BEEF-vdW predicts that K2BaS2 in No. 139 has a volume per atom of 31.4 Å³/atom.

r2SCAN meta-GGA gives ordered ZrSiTe0.5Se0.5 in No. 99 (-2% equibiaxial strain in (110)) a volume per atom of 20.2 Å³/atom.